[r2SCAN] NaPd6As4 (P-6m2): mass per unit volume = 8.73 g/cm^3, E_hull (compound itself excluded from the hull) = 29 meV atom⁻¹, crystal binding energy relative to isolated atoms = 3.79 eV/atom, Fermi-level density of states = 0.58 per eV per atom
[HSE06 with spin-orbit coupling where it matters, over all directions] tetragonal perovskite strontium tantalum oxynitride: electron effective mass m* = 0.43 m₀
[r2SCAN] ZrPbTl₂S₄ (C2/c, no. 15), (100) facet: surface energy σ = 0.2 J/m^2
[r2SCAN] Pd₂Y₅Te₂ (Cmce, no. 64): elongation of the Wulff shape = 1, flatness of the minimum-surface-energy crystal shape = 1.729, percentage area of the main crystallographic form in the equilibrium habit = 41 %, surface energy weighted by Wulff facet area fractions = 0.75 J/m^2, formation energy of a 5 nm nanoparticle = -0.929 eV/atom, sphericity of the equilibrium crystal shape = 0.89